Computed values

Formula  Space group  System  Functional  Remark  Result
t-Hf₀.₅Zr₀.₅O₂ (001) slab in vacuum (P42/nmc, 6 cation layers)  -  indices in the a, b, c = 3.6, 3.6, 5.2 Å setting, Hf/Zr alternating plane by plane, after adsorption of 1 HF per side per 26 Å² cell  r²SCAN+rVV10  not checked against measurements; the film left that phase as it relaxed, and what it became depends on the search; the bare film is only metastable  adsorption energy per HF relative to the bare film (negative if favorable) -2.656 eV
bare Au(111)  -  ordered monolayer of the alcohol C18H38O (R-OH → RO* + ½ H2, R = octadecyl), 3.92 molecules per nm², 2 per cell  rev-vdW-DF2  this kind of calculation missed its lab check; such changes were mostly too negative; without the herringbone reconstruction  work-function modification Δϕ due to the coating -0.82 eV
one Ca atom on a perfect, vacancy-free 1T-SnS₂ ML sheet (freestanding)  -  -  rev-vdW-DF2 on r²SCAN+rVV10 geometries  the same calculation in r2SCAN+rVV10 missed its lab check; a lower state that displaces an atom of the sheet isn't counted  −ΔE_ads at the most stable site, relative to the free atom 3.90 eV
c-boron nitride  -  Mg–vacancy defect pair (Mg_B–Vac_N), charge -1, spin 1/2, about Cs symmetry, nucleus: N with 4 B at 1.55 to 1.57 Å, 3.85 Å from the atom with the most spin, mean of 2 alike  PBEsol on HSE06 geometries  -  isotropic part of the nitrogen-14 hyperfine tensor 3.57 MHz; ¹⁴N dipolar HFCC A_dip (A∥ = A_iso + 2A_dip) 0.37 MHz; quadrupolar coupling constant CQ for nitrogen-14 -0.12 MHz; integrated spin magnetization in the atom's Voronoi volume 0.006 electrons
polar Pca2₁ HfO₂ containing Y on 6.25% of cation sites together with compensating O-site vacancies on 1.56% of O sites  -  biaxially strained (0%) (111) film, single Hf₃₀Y₂O₆₃ SQS, coherent polarization reversal through the tetragonal structure  r2SCAN  the same calculation in r2SCAN+rVV10 missed its lab check; real films switch at far lower fields  intrinsic coercive field for forward switching, from the steepest slope of the energy path 14.5 MV/cm; intrinsic coercive field from the maximum slope of the switching path, backward 13.2 MV/cm
Al3Sc  Pm-3m  L12 structure, in shear on (110) along [1-10], other stresses relaxed  RPBE  not checked against measurements  engineering shear strain at peak shear stress 19.2 %
AlN(0001) with 3/4 ML of F (1 ML = one per top-layer Al atom)  -  Cl atom (bonded to B) of intact adsorbed BCl3, surface concentration Γ = 1.00 nm⁻²  PBEsol ΔSCF on r²SCAN+rVV10 geometries  its lab check passed, but had no case like this; the slab has an unscreened polarization field; the slab's own field lowers the top's lines by roughly 0.55 eV against the substrate's; a bond of the surface opens  Cl 2p3/2 BE (vs. E_vac of the adsorbate-free surface, one-point calibration to experiment) 205.92 eV
hydroxyl-covered monoclinic ZrO₂(1̄11) with a bridging OH density of 4.5 × 10¹⁴ cm⁻²  -  Ti atom (bonded to 4 Cl, and to 2 O of the surface) of intact adsorbed TiCl4, surface concentration Γ = 0.75 nm⁻²  r²SCAN on r²SCAN+rVV10 geometries  a bond of the surface opens; less sure, as electrons probably drifted into a level that the hole pulls down  Bader charge on Ti in the core-hole state, including the charge of the hole 1.89 e; core-hole-induced increase in the adsorbate's Bader electron count (overestimates CT) 0.54
cubic tantalum carbide  Fm3̄m  Sn dissolved, chemical potentials bounded by the elemental phases or spontaneous vacancy formation, competing compounds not considered  RPBE on r²SCAN geometries  the same calculation in r2SCAN missed its lab check  equilibrium Ea for Ta-vacancy-assisted diffusion from the ground-state site, Ta-rich 7.38 eV; Q (V_C mechanism, equilibrium, Ta-rich, from the most stable site) 6.19 eV; Q (V_Ta mechanism, equilibrium, C-rich, from the most stable site) 6.97 eV; equilibrium Ea for C-vacancy-assisted diffusion from the ground-state site, C-rich 7.44 eV
bare Al(111)  -  ordered monolayer of the phosphonic acid C6H2F5O3P (R-PO(OH)2 → RPO3H* + ½ H2, R = pentafluorophenyl), 3.63 molecules per nm², 2 per cell  optB88-vdW on rev-vdW-DF2 geometries  this kind of calculation missed its lab check; such changes were mostly too negative; noisy by about 0.05 eV; a thicker slab binds a little more weakly  work-function modification Δϕ due to the coating -0.16 eV
indium gallium oxide (amorphous, 2 In per 1 Ga)  -  O atom (bonded to 4 In; 2.81 Å from the defect) at an O vacancy (charge +2; the missing O was bonded to 4 In; nearest metals In at 1.8 Å, In at 2.3 Å, In at 2.5 Å, In at 2.8 Å and Ga at 3.5 Å)  r2SCAN  not checked against measurements; a learned potential made the glass; includes a lasting rearrangement of the glass; without the cell's charged background, about 0.2 eV higher per unit of positive charge; with the core hole its sign may differ  initial-state ΔBE(O 1s) vs. the O mean in the defect-free film 0.49 eV; defect-induced initial-state shift in the O 1s binding energy of the same atom 0.40 eV
bare diamond(100), with symmetric dimers (2×1)  -  Cl atom (in C2H6ClSi; bonded to Si) of reacted SiMe3Cl (split into C2H6ClSi (on C) and CH3 (on C)), coverage 0.99 per nm²  HSE06 ΔSCF on r²SCAN+rVV10 geometries  its lab check passed, but had no case like this; other products may be lower  Cl 2p3/2 BE (vs. E_vac of the adsorbate-free surface, one-point calibration to experiment) 204.74 eV